crystal & space group & theory & lowest optical phonon frequency at Γ (imaginary shown as negative) [1/cm] \\
\hline
BaAuGa & P2$_{1}$3, no. 198 & PET-OMAD-S (machine-learned potential) & 22.15 \\
CoPt & I41/amd & EAM (force field) & 126.9 \\
TiHf$_{2}$NbO$_{8}$ & Cmmm, no. 65 & GGA-PBEsol & 69.02 \\
LaAl2C2 & P-3m1 & MACE-MPA-0 (machine-learned potential) & 119.9 \\
Sr$_{2}$Ag$_{2}$NiO$_{2}$Se$_{2}$ & I4/mmm, no. 139 & GGA-PBEsol & 45.47 \\
ScPd4As2 & P42/mnm & GGA-PBEsol & 47.88 \\
Ag9Cu & C2/m & EAM (force field) & 63.70 \\
TaW3N4 & P-6m2 & PET-OMat-S (machine-learned potential) & 56.77 \\
Hf$_{3}$Cr$_{2}$N$_{5}$ & I4/mmm, no. 139 & SevenNet-l3i5 (machine-learned potential) & 56.11 \\
Mn5Si & P4/mmm & MACE-MPA-0 (machine-learned potential) & 106.3 \\
ordered Ta$_{1.5}$Nb$_{1.5}$Pt & R32, no. 155 & PET-OMAD-S (machine-learned potential) & 93.70 \\
Fe$_{2}$Co$_{2}$Ni & I4mm, no. 107 & EAM (force field) & 120.4 \\
AgInGeO4 & I-4 & GGA-PBEsol & 45.08 \\
CrIr$_{2}$ & Cmcm, no. 63 & GGA-PBEsol & 105.9 \\
Fe$_{3}$Pt$_{2}$Pd & P4/mmm, no. 123 & EAM (force field) & 64.08 \\
ordered Mg$_{0.2}$Hg$_{0.4}$Zn$_{0.4}$Se & I$\bar{4}$m2, no. 119 & GGA-PBEsol & 21.94 \\
Ru$_{2}$PtNi & R3m, no. 160 & GGA-PBEsol & 77.44 \\
V$_{5}$Co & Cmmm, no. 65 & PET-OMat-S (machine-learned potential) & 145.5 \\
Sr$_{6}$AlSb$_{2}$ & P$\bar{6}$2m, no. 189 & GGA-PBEsol & 56.85 \\
Sc$_{4}$Au$_{3}$In & R$\bar{3}$m, no. 166 & GGA-PBEsol & 24.53 \\
CoPdZn2 & P4/mmm & PET-OMat-S (machine-learned potential) & 137.4 \\
CaYS$_{2}$ & P4/mmm, no. 123 & GGA-PBEsol & 122.1 \\
BiCl$_{6}$Li$_{2}$Rb & R$\bar{3}$ & GGA-PBEsol & 45.09 \\
TiNb$_{3}$ & Fm$\bar{3}$m, no. 225 & MACE-MPA-0 (machine-learned potential) & 105.7 \\